| Compound | Space group | Case | Method | Remark | Result |
|---|---|---|---|---|---|
| Mg2NiS3O | Amm2 | - | HSE | doubtful: it includes the strain energy of another functional's geometry | formation energy per atom -1.09 eV atom⁻¹ |
| KO3I | P2_1/m | (010)-oriented surface, 9.6 Å slab | HSE | - | IP 7.23 eV |
| TaNbAs2 | Imm2 | neutral V_{Nb} center, biaxially strained by -2.4% in the (001) plane (tetragonal {001}), cell of 36 atoms | optB86b-vdW | doubtful | net μ_spin per cell 0.247 μB; largest atomic spin magnetic moment 0.019 μB |
| FePt2Zn | P4/mmm | Cr_{Fe} center, substitution level 1/8 | r²SCAN | - | substitution energy E_sub 0.30 eV |
| Ca2AlF8 | - | film, in (100) orientation,, ~13 Å thick, indexed on the ordered crystal's axes, outermost Ca replaced by Ba | optB88-vdW | - | E_vac − EF 6.35 eV |
| AgBrCl | P2_1/m | ultrathin sheet, layer count 1 | r2SCAN+D4 | - | E_vac − EF 6.75 eV |
| Ga4Al2P3As3 | Pm | Se_{P} center (site 1 of 3), substitution level 1/6 | r²SCAN | - | substitution energy E_sub 0.78 eV |
| Lu3AlO6 | R-3 | neutral Al_{Lu} center, 40-atom cell, μi = μi(pure element) | SOGGA | doubtful: it includes the strain energy of another functional's geometry | E_form 2.63 eV |
| C14 YRu2 | - | (10-10)-oriented surface, 4.5 Å slab | r²SCAN | - | surface formation energy 1.95 J m-2 |
| TaNbCo | Fmmm | (110) surface, 6.4 Å film | SOGGA | - | DOS within ~0.2 eV of EF 1.157 states/eV per atom |
| Sc4InBiO | P2_1/m | neutral V_{O} center, 28-atom cell, μi = μi(pure element) | r²SCAN | - | E_form 6.19 eV |
| CdMg2S3 | Cm | - | r²SCAN | - | calculated band gap 2.77 eV |